Al5Ni2Co3 (space group P4/mmm, No. 123), (110) facet, 8.0 Å thick by DFT-HSE06 -> work function Φ 4.76 eV
Sn2Ni4Ca (space group I4/mcm, No. 140), (101) facet, 8.1 Å thick by DFT-HSE06 -> work function Φ 3.93 eV
Mo6Ti (space group Fmmm, No. 69), (100) facet, 7.8 Å thick by DFT-HSE06 -> work function Φ 3.80 eV
HfZr2Zn3 (space group P4/mmm), (110) surface, 7.0 Å film by DFT-r2SCAN -> work function Φ 4.26 eV
AlAu2Ca (space group R-3m, No. 166), (11-20) facet, 6.7 Å thick by SG4 -> work function Φ 3.02 eV
BaLa2Zn3 (space group P4/mmm), (110) surface, 10.7 Å film by DFT-r2SCAN -> work function Φ 2.74 eV
PdY2Ge (space group P21/m, No. 11), (110) facet, 10.0 Å thick by DFT-r2SCAN -> work function Φ 4.27 eV
ZrHf2Sc3N6 (space group C2/m, No. 12), (010) facet, 4.8 Å thick by optB88-vdW -> work function Φ 3.25 eV